Task: estimate the r²SCAN on PBEsol geometries result for O atoms randomly occupying interstitial sites in titanium disilicide (TiSi₂) [Cmcm] (concentration of 6.1 per 100 host sites).
Answer: N(EF) 0.32 states/(eV atom)

Q: What does DFT (r2SCAN) give for a freestanding [111]-oriented nanowire, 0.96 nm in diameter, of AlIr [Pm3̄m] (28-atom Al₁₄Ir₁₄ repeat unit) (remark: magnetic here, unlike the bulk, perhaps spuriously; functionals differ widely on its moments; another spin state competes)?
A: The N(EF) is 0.413 states/(eV atom).

Q: What does RPBE on rescaled r²SCAN geometries give for a suspended (101̄0)-oriented film, 1.68 nm in thickness, of molybdenum phosphide (MoP) [P6̄m2] (12 atomic layers thick, inequivalent surfaces, P termination on top)?
A: The N(EF) is 0.549 states/(eV atom).

Task: estimate the LDA on PBEsol geometries result for boron atoms randomly occupying silicon lattice sites in cobalt disilicide (CoSi₂) [Fm3̄m] (Si-site fraction 4%, overall site fraction 2.9/100).
Answer: N(EF) 0.33 states/(eV atom)